{"compound": "gallium monoarsenide (GaAs)", "space_group": "P63mc, no. 186", "system": "glide on (11-22) with slip vector 1/3[-1-123], glide plane in the 1.28 Å interlayer gap", "method": "PBEsol on r²SCAN geometries", "remark": "not checked against measurements", "unstable stacking-fault energy, also relaxed sideways [mJ/m²]": 1598}
{"compound": "BAs", "space_group": "F-43m", "system": "slip by 1/2[1-10] on (111), in the shuffle set, with 2×10²⁰ free electrons per cm³", "method": "HSE06 on r²SCAN geometries", "remark": "not checked against measurements", "unstable stacking-fault energy, also relaxed sideways [mJ/m²]": 3050}
{"compound": "hafnium metal (Hf)", "space_group": "P63/mmc, no. 194", "system": "glide on (0001) with slip vector 1/3[1-100]", "method": "r2SCAN", "remark": "not checked against measurements; this method probably overstates the magnetism", "unstable stacking-fault energy, relaxed only along the normal [mJ/m²]": 515, "fractional slip displacement at the energy maximum, relaxed only along the plane normal": 0.67, "maximum restoring stress, relaxation along the plane normal only [GPa]": 6.79, "generalised stacking fault energy at complete slip, with relaxation restricted to the normal direction [mJ/m²]": 346}
{"compound": "gallium sesquioxide (Ga2O3)", "space_group": "C2/m, no. 12", "system": "[010](-201) slip, interplanar spacing at the slip plane 1.07 Å, lattice parameters b < c < a", "method": "r2SCAN", "remark": "not checked against measurements", "unstable stacking-fault energy, also relaxed sideways [mJ/m²]": 761, "fraction of the full slip at which the generalized stacking fault energy peaks, also relaxed laterally": 0.39}
{"compound": "cobalt monoaluminide (CoAl)", "space_group": "Pm-3m, no. 221", "system": "[001](100) slip", "method": "PBEsol on r²SCAN geometries", "remark": "not checked against measurements", "unstable stacking-fault energy, relaxed only along the normal [mJ/m²]": 2276}
{"compound": "elemental cadmium (Cd)", "space_group": "P63/mmc, no. 194", "system": "glide on (10-11) with slip vector 1/3[-12-10]", "method": "LDA on r²SCAN geometries", "remark": "not checked against measurements", "unstable stacking-fault energy, also relaxed sideways [mJ/m²]": 332}
{"compound": "Al", "space_group": "Fm-3m", "system": "slip by 1/6[11-2] on (111), beside an intrinsic fault, as in twinning", "method": "r2SCAN", "remark": "not checked against measurements", "unstable stacking energy measured from the perfect lattice, with relaxation only perpendicular to the slip plane [mJ/m²]": 279, "fractional slip displacement at the energy maximum, relaxed only along the plane normal": 0.5, "maximum restoring stress, relaxation along the plane normal only [GPa]": 2.37, "total fault energy after complete slip with respect to the perfect lattice (normal relaxation only) [mJ/m²]": 144}
{"compound": "vanadium disilicide (VSi2)", "space_group": "P6222, no. 180", "system": "glide on (0001) with slip vector 1/3[11-20], glide plane in the 2.11 Å interlayer gap", "method": "r2SCAN", "remark": "not checked against measurements; a lower, probably false magnetic state was set aside; this method probably overstates the magnetism", "unstable stacking-fault energy, relaxed only along the normal [mJ/m²]": 2271, "fractional slip displacement at the energy maximum, relaxed only along the plane normal": 0.25}